Calculated properties

Crystal; Symmetry; Case; Functional; Remark; Result
180°-rotated stack of CdI2-type monolayer ZnBr2 on monolayer PtSe2 with AbC BaC registry; -; stacking order: bottom → top, anions: uppercase, in-plane lattices: strained to match; r2SCAN+rVV10; not checked against measurements; "stacking energy with respect to AbC AcB -4.21 meV per unit cell; d_int (distance between the layers' facing atomic planes) 3.245 Å; electrostatic potential difference (vacuum above minus vacuum below) 141.2 mV; interlayer C-mode frequency (rigid-layer approximation) 13.4 1/cm; rigid-layer compressional mode frequency 26.5 1/cm; electron transfer from the bottom layer to the top layer -3.63 ×10¹² cm⁻²"
monoclinic Ga2O3; -; Li(i)–Zn(Ga) center, charge +2, spin 1, on the Ga site with 4 O at a mean 1.84 Å, about Cs symmetry, nucleus: Ga with 4 O at 1.82 to 1.89 Å, 1.89 Å from the atom with the most spin, mean of 2 alike; hybrid DFT (HSE06); the isotropic part lacks core polarization; "A_iso(⁶⁹Ga) -38.1 MHz; b(⁶⁹Ga) (axial hf term, A∥ = a + 2b) 0.54 MHz"
short-circuited Ag(111)/Hf0.5Zr0.5O2(001)/Ag(111) capacitor with a polar Pca2_1 film; -; 8 cation planes in the ordered alloy film, lattice mismatch taken up by straining the fcc silver, sharp-interface monodomain model, polarization relative to the cubic fluorite parent; PBEsol on r2SCAN+rVV10 geometries; the same calculation in HSE06 missed its lab check; "electron Schottky barrier height with polarization pointing toward the interface 2.03 eV; hole Schottky barrier height with polarization pointing toward the interface 2.01 eV"
Hf at the Cu/TaN coincidence phase boundary, (111) plane of Cu against the N-terminated (0001) plane of WC-type TaN; -; interfacial solute density of one atom per 0.66 nm², 4:3 surface cells in coincidence at 30°, TaN side strained by -0.6% and -0.6%; RPBE; "not checked against measurements; an idealized interface, with no sites tried inside the TaN; may depend strongly on the coverage; the two sides sheared, so it depends on the coverage"; min E_seg vs. substitutional solute in bulk Cu (E_seg < 0: segregation favored) -3.05 eV
OH-terminated α-cristobalite SiO2(101) with 4.9 single Si-OH groups per nm²; -; "band of the O-H stretch of OH bonded to Hf and In (mixed with the O-H stretch of OH bonded to Hf; one mode per cell) at the reacting site after the step Hf-O-H* + InMe3 → Hf-O-InMe2* + CH4 (earlier: HfCl4 binds at O-H and loses Cl as HCl, then H2O replaces the grafted group's Cl with OH, releasing HCl (three times)), simulation cell of 1.6 nm²"; DFT (PBEsol); the product may have lower forms; mean bond length ⟨r⟩ of the stretching bonds 0.969 Å
RuO2; P4_2/mnm; Cl trapped at a vacancy of Ru, Cl coordinated by 1 O; RPBE on rescaled r2SCAN geometries; "not checked against measurements; run without spin, though r2SCAN would give the crystal moments"; "ZPE-uncorrected E_bind(Cl_i–vacancy) with attraction taken as positive 2.53 eV; energy released when the vacancy captures an interstitial Cl atom (positive if exothermic, with r²SCAN zero-point correction) 2.54 eV"
bare Pd(111); -; Xe atom (bonded to Pd of the surface) of reacted XeF2 (split into Xe (on Pd) and 2 × F (on Pd)), coverage 0.95 per nm²; PBEsol ΔSCF on r2SCAN+rVV10 geometries; "not checked against measurements; other products may be lower"; XPS chemical shift of Xe 3d5/2 vs. Xe bonded to 2 F in XeF2(g) (adsorbate-free surface work function added) -4.61 eV
amorphous Al2O3 between TaN(001) electrodes; -; "Ta atom (bonded to 5 N at 2.18 to 2.30 Å, 1 O at 2.41 Å and 1 Ta at 2.81 Å; in the electrode's outer plane) in a stack"; r2SCAN ΔSCF; "atoms' shifts narrowly missed their lab check; one small model of the interface; the stack has a lower, rebuilt form"; "Ta 4f BE shift vs. TaF5(g) (solid from EF, gas from E_vac) -11.82 eV; Ta 4f BE shift vs. the electrode-interior average -0.05 eV"